Calculated properties

r²SCAN+rVV10 run on Er-doped wurtzite AlN with Er on 25% of cation sites, σ = 0, single SQS configuration, Al36Er12N48 (remark: this method missed its lab check) finished: optical permittivity perpendicular to c = 4.93, optical permittivity along c = 5.05
r²SCAN+rVV10 run on uncharged 180° domain wall in a CuInP2S6-type monolayer of CuInP2S6, started between two rows of mobile ions, two walls per 2 cells (remark: not checked against measurements; the wall may be at a saddle, and functionals differ widely) finished: wall energy (negative if stripes are preferred) = -6.15 meV/Å, peak polar displacement between the walls as a share of the uniform layer's = 1.01
RPBE ΔSCF on r²SCAN+rVV10 geometries run on gaseous dichlorobis(cyclopentadienyl)titanium (TiCp2Cl2), C atom (bonded to H, 2 C and Ti; one of 10 alike), isolated gas-phase molecule finished: core-level C 1s binding energy (from the vacuum level, calibrated to one measured line) = 290.41 eV, core-level C 1s binding-energy shift (relative to C bonded to 4 H in gaseous CH4) = -0.43 eV
r²SCAN on r²SCAN+rVV10 geometries run on bare Ge(100) p(2×2) surface with tilted dimers, O atom (bonded to H and C; donating an H bond to O) of intact adsorbed acetylacetone (enol), surface concentration Γ = 0.78 nm⁻² finished: Bader charge of O (ground state) = -1.17 e, Bader charge of O (with the core hole, counting its charge) = -0.93 e, adsorbate's gain of Bader electrons with the core hole (which overstates the charge transfer) = 0.36
RPBE on rescaled PBEsol geometries run on cubic Pt (space group Fm-3m), suspended (111)-oriented film, 2.94 nm in thickness,, number of atomic layers N = 13 (remark: this method missed its lab check on elements' work functions) finished: work function = 5.56 eV
r²SCAN+rVV10 run on NH3/Si(110):H, with each top-layer Si bonded to a single H, coverage 0.80 × 10¹⁴ cm⁻², molecular state finished: shortest nonbonded distance from adsorbate N to surface Si = 3.38 Å, largest change in N-H bond length on adsorption = 0.001 Å
PBEsol (partly with r²SCAN force constants) + T-matrix and Boltzmann transport run on alpha-Al2O3, Ca dopant on an Al site (Ca_Al), charge state -1, free-carrier scattering neglected, directionally averaged (remark: the same calculation in r2SCAN missed its lab check on dopants that give free carriers; the defect's scattering is probably a little low) finished: lattice thermal conductivity at 300 K (1e17 defects/cm³) = 36.4 W/(m K), lattice thermal conductivity at 300 K (1e18 defects/cm³) = 36.3 W/(m K), lattice thermal conductivity at 300 K (1e19 defects/cm³) = 35.3 W/(m K), lattice thermal conductivity at 300 K (1e20 defects/cm³) = 29.6 W/(m K), lattice thermal conductivity at 300 K (1e21 defects/cm³) = 17.1 W/(m K)
one-shot HSE06 on r²SCAN+rVV10 orbitals and geometries run on a free-standing (-111) film of 2 cation layers cut from monoclinic (P21/c) ZrO2, with 4 H2O taken up on each face per 44 Å² cell (remark: not checked against measurements; some molecules are loosely bound and turn easily; sensitive to the arrangement of H; the k-mesh can miss a band edge) finished: ionisation energy (mean of both faces) = 6.37 eV, electron affinity (mean of both faces) = 0.69 eV, computed band gap (counting any surface states) = 5.68 eV
HSE06 run on hexagonal La2O3 (space group P-3m1), interstitial N (N_i) (remark: a lower state may be missing; this method missed its lab check on levels) finished: zero phonon line (electron capture at charge 0) = 2.75 eV, relaxation energy (electron capture at charge 0) = 1.20 eV, mean phonon energy (electron capture at charge 0) = 80 meV, classical barrier to nonradiative capture (electron capture at charge 0) = 0.50 eV, emission peak if radiative (electron capture at charge 0) = 1.55 eV, emission width at 300 K (electron capture at charge 0) = 0.77 eV
r²SCAN+rVV10 run on wurtzite Al0.67Sc0.33N with Ga on 8.33% of the cation sites, (0001) film at +2% biaxial strain, one quasi-random Al28Sc16Ga4N48 cell (remark: this method missed its lab check) finished: electromechanical coupling kt² = 31.7 %
r2SCAN run on a-InGaZnO (In:Ga:Zn = 1:1:2), O atom (bonded to 2 In and 2 Zn; 2.80 Å from the defect) at an O vacancy holding one H (charge +1; as H on metal; the missing O was bonded to 1 In and 3 Zn; nearest metals Zn at 1.8 Å, In at 2.1 Å, Zn at 2.3 Å, Zn at 2.5 Å and Zn at 3.6 Å) (remark: not checked against measurements; a learned potential made the glass; without the cell's charged background, about 0.2 eV higher per unit of positive charge; with the core hole its sign may differ) finished: initial-state O 1s binding-energy shift (relative to its element's mean in the defect-free film) = 0.16 eV, initial-state O 1s binding-energy shift (relative to the same atom without the defect) = 0.32 eV
r²SCAN+rVV10 run on a shorted capacitor of polar (Pca21) Hf0.5Zr0.5O2 (111) between Ru(0001) electrodes, 6 cation planes thick, ordered alloy, hcp Ru strained to fit the film, abrupt single-domain model, polarization counted from cubic fluorite, polarized from bottom to top, with one added H atom just above cation plane 4 from the bottom (by its place in the cubic fluorite), one per 45 Å², neutral cell, planes counted from the interface that the polarization points away from (remark: not checked against measurements) finished: out-of-plane polar cation-anion offset in cation plane 1 = 0.13 Å, out-of-plane polar cation-anion offset in cation plane 2 = 0.16 Å, out-of-plane polar cation-anion offset in cation plane 3 = 0.15 Å, out-of-plane polar cation-anion offset in cation plane 4 = 0.15 Å, out-of-plane polar cation-anion offset in cation plane 5 = 0.27 Å, out-of-plane polar cation-anion offset in cation plane 6 = 0.33 Å